At the HSE06 with spin–orbit coupling level, p-type transport in Li$_2$NbO$_3$ (space group C2/m, No. 12) shows a Seebeck coefficient at 300 K (doping 1e+18 per cm³) of 622 μV/K, a Seebeck coefficient at 300 K (doping 1e+19 per cm³) of 425 μV/K, a Seebeck coefficient at 300 K (doping 1e+20 per cm³) of 234 μV/K and a Seebeck coefficient at 300 K (doping 1e+21 per cm³) of 86 μV/K. At the DFT-r2SCAN level, Cu$_2$HgSiSe$_2$S$_2$ (space group Fmm2, No. 42) shows a highest polar longitudinal frequency of 493 cm-1. At the r2SCAN with spin–orbit coupling level, Sr$_2$MgCrN$_4$ (space group Pmmn, No. 59) (remark: The undoped crystal's own electrons and holes change the coefficient by 10 μV/K or more up to 10¹⁸ per cm³ at 900 K, and the second set's often at heavier doping and lower temperature too. Those values hang on the gap, and on giving electrons and holes the same relaxation time. r2SCAN usually makes a gap too narrow. HSE06 gives these bands a gap of 1.97 eV) shows a undoped Seebeck coefficient (600 K) of -298 μV/K and a undoped Seebeck coefficient (900 K) of -206 μV/K. At the r2SCAN with spin–orbit coupling level, CB electrons in LiTaO$_3$ (space group Cmcm, No. 63) shows a Seebeck coefficient at 300 K (doping 1e+18 per cm³) of -478 μV/K, a Seebeck coefficient at 300 K (doping 1e+19 per cm³) of -284 μV/K, a Seebeck coefficient at 300 K (doping 1e+20 per cm³) of -125 μV/K and a Seebeck coefficient at 300 K (doping 1e+21 per cm³) of -33 μV/K. At the r2SCAN+U level, SrLaMo$_2$O$_8$ (space group I$\bar{4}$, No. 82) (at T = 300 K) shows a lattice thermal conductivity of 3.1 W/(m K), an isotopically pure lattice thermal conductivity of 3.1 W/(m K), a lattice thermal conductivity in 100 nm grains of 2.4 W/(m K), a lattice thermal diffusivity of 1.4 mm²/s, an isochoric heat capacity of 2.24 MJ/(m³ K) and a heat capacity weighted anharmonic linewidth percent of frequency of 2.4. According to HSE06 with spin–orbit coupling, p-type transport in α-quartz GeO$_2$ (remark: The holes are so heavy that they may hop rather than move in bands, which the calculation assumes) has a highest power factor over relaxation time (300 K) of 23 ×10¹⁰ W/(m K² s), a highest power factor over relaxation time (600 K) of 24 ×10¹⁰ W/(m K² s) and a highest power factor over relaxation time (900 K) of 24 ×10¹⁰ W/(m K² s). At the r2SCAN+U and HSE06 level, Cu$_2$AlCrO$_4$ (space group P$\bar{3}$m1, No. 164) shows a strongest infrared line of 522 cm-1, a strongest infrared line's intensity of 1927 km/mol, a total infrared intensity of 4897 km/mol and a highest polar longitudinal frequency of 866 cm-1. At the DFT-r2SCAN level, BaLa$_2$(Te$_3$O$_8$)(TeO$_3$)$_2$ (space group C2/c, No. 15) shows a rms displacement along one axis at 298 K (Ba) of 0.118 Å, a rms displacement along one axis at 298 K (La) of 0.085 Å, a rms displacement along one axis at 298 K (Te) of 0.092 Å and a rms displacement along one axis at 298 K (O) of 0.123 Å.